First-principles data

pristine (100) facet of TiN, one impact of a neutral 5 eV Cl atom, incident along the normal, aimed at a point 0.1 Å from the highest Ti atom, on a line that passes 0.10 Å from Ti 0.2 Å below the top and 0.10 Å from N 2.2 Å below the top, slab at 0 K | r2SCAN molecular dynamics (remark: the total energy wasn't well conserved; one trajectory, not a mean) | maximum Ti recoil energy in the slab 4.60 eV | maximum N recoil energy in the slab 1.14 eV